DFT results

Task: estimate the SevenNet-0 (machine-learned potential) result for Ta7Ir (Pm-3).
Answer: longitudinal sound velocity v_l (polycrystalline) 4.165 km/s, v_t (polycrystal) 1.795 km/s and θ_D^el 230.0 K

Task: estimate the MACE-MPA-0 (machine-learned potential) result for Ti3ZrO (Pm-3m).
Answer: longitudinal sound velocity v_l (polycrystalline) 5.951 km/s, v_t (polycrystal) 2.922 km/s and θ_D^el 393.9 K

Q: What does GFN1-xTB (tight binding) give for Ag7Pb (Fm-3m)?
A: The longitudinal sound velocity v_l (polycrystalline) is 3.658 km/s, the v_t (polycrystal) is 1.470 km/s and the θ_D^el is 184.5 K.

Task: estimate the MACE-MPA-0 (machine-learned potential) result for HfZrNiCo (F-43m).
Answer: longitudinal sound velocity v_l (polycrystalline) 4.329 km/s, v_t (polycrystal) 1.905 km/s and θ_D^el 253.1 K

Q: What does SevenNet-l3i5 (machine-learned potential) give for SrCa3O4 (Pm-3m)?
A: The longitudinal sound velocity v_l (polycrystalline) is 7.010 km/s, the v_t (polycrystal) is 4.142 km/s and the θ_D^el is 552.3 K.

Q: What does PBEsol give for FeCo3Ge (Cmcm)?
A: The longitudinal sound velocity v_l (polycrystalline) is 6.084 km/s, the v_t (polycrystal) is 3.128 km/s and the θ_D^el is 468.1 K.

Q: What does LDA give for TiCo4Pt (F-43m)?
A: The longitudinal sound velocity v_l (polycrystalline) is 5.605 km/s, the v_t (polycrystal) is 2.910 km/s and the θ_D^el is 429.9 K.

Q: What does SevenNet-0 (machine-learned potential) give for Mo3Pd (Pm-3n) (on the lattice of Nb3Pd)?
A: The longitudinal sound velocity v_l (polycrystalline) is 4.417 km/s, the v_t (polycrystal) is 1.575 km/s and the θ_D^el is 204.3 K.

Q: What does PBEsol give for UNiCu4 (F-43m)?
A: The longitudinal sound velocity v_l (polycrystalline) is 4.804 km/s, the v_t (polycrystal) is 2.475 km/s and the θ_D^el is 348.1 K.

Task: estimate the PET-MAD-S 1.6 (machine-learned potential) result for Sr3SnS (Pm-3m).
Answer: longitudinal sound velocity v_l (polycrystalline) 4.230 km/s, v_t (polycrystal) 2.502 km/s and θ_D^el 249.1 K

Q: What does PET-OMat-S (machine-learned potential) give for MnCo2In (Fm-3m) (on the lattice of MnCo2Al)?
A: The longitudinal sound velocity v_l (polycrystalline) is 6.949 km/s, the v_t (polycrystal) is 3.293 km/s and the θ_D^el is 488.9 K.

Q: What does MACE-MPA-0 (machine-learned potential) give for YPS (Y2Si2O7) (Fd-3m)?
A: The longitudinal sound velocity v_l (polycrystalline) is 8.739 km/s, the v_t (polycrystal) is 4.868 km/s and the θ_D^el is 738.9 K.

Task: estimate the PBEsol result for MnFeZn2 (I4/mmm) (at 3 GPa).
Answer: longitudinal sound velocity v_l (polycrystalline) 5.546 km/s, v_t (polycrystal) 2.992 km/s and θ_D^el 433.8 K

Q: What does PBEsol give for VFeCoGe (P4mm)?
A: The longitudinal sound velocity v_l (polycrystalline) is 5.873 km/s, the v_t (polycrystal) is 2.524 km/s and the θ_D^el is 375.4 K.

Task: estimate the r2SCAN result for Pt2RhCo4Ni (P4/mmm).
Answer: longitudinal sound velocity v_l (polycrystalline) 5.143 km/s, v_t (polycrystal) 2.746 km/s and θ_D^el 392.7 K

Q: What does PBEsol give for fcc aluminium?
A: The longitudinal sound velocity v_l (polycrystalline) is 6.696 km/s, the v_t (polycrystal) is 3.345 km/s and the θ_D^el is 441.9 K.
In experiments on it, the longitudinal speed of sound is 6420 m/s (298 K, rolled), the transverse speed of sound is 3.08 km/s (293 K, isotropic solid) and the Debye temperature is 390 K (fcc, calorimetric).

Task: estimate the PBEsol result for FePt2Zn (P4/mmm).
Answer: longitudinal sound velocity v_l (polycrystalline) 4.657 km/s, v_t (polycrystal) 2.395 km/s and θ_D^el 333.6 K

Q: What does PET-OMat-S (machine-learned potential) give for AgCr4MnSe8 (F-43m)?
A: The longitudinal sound velocity v_l (polycrystalline) is 4.218 km/s, the v_t (polycrystal) is 2.019 km/s and the θ_D^el is 242.3 K.

Task: estimate the EAM (force field) result for TaW2Ag (Fm-3m) (remark: doubtful: the cell is unstable against strain in DFT).
Answer: longitudinal sound velocity v_l (polycrystalline) 4.859 km/s, v_t (polycrystal) 2.432 km/s and θ_D^el 316.5 K

Q: What does MACE-MPA-0 (machine-learned potential) give for SrCu3Si4O12 (Im-3)?
A: The longitudinal sound velocity v_l (polycrystalline) is 9.085 km/s, the v_t (polycrystal) is 5.261 km/s and the θ_D^el is 837.4 K.

Q: What does PBEsol give for Fe3Co3Ni2 (Immm)?
A: The longitudinal sound velocity v_l (polycrystalline) is 6.082 km/s, the v_t (polycrystal) is 2.968 km/s and the θ_D^el is 448.6 K.

Task: estimate the GFN1-xTB (tight binding) result for Pd7Hg (Fm-3m).
Answer: longitudinal sound velocity v_l (polycrystalline) 3.456 km/s, v_t (polycrystal) 1.225 km/s and θ_D^el 165.4 K

Q: What does PBEsol give for Al4GaAs5 (I-4)?
A: The longitudinal sound velocity v_l (polycrystalline) is 5.589 km/s, the v_t (polycrystal) is 3.162 km/s and the θ_D^el is 368.7 K.

Q: What does r2SCAN give for ZrRhGa (P-6m2)?
A: The longitudinal sound velocity v_l (polycrystalline) is 5.086 km/s, the v_t (polycrystal) is 2.393 km/s and the θ_D^el is 312.9 K.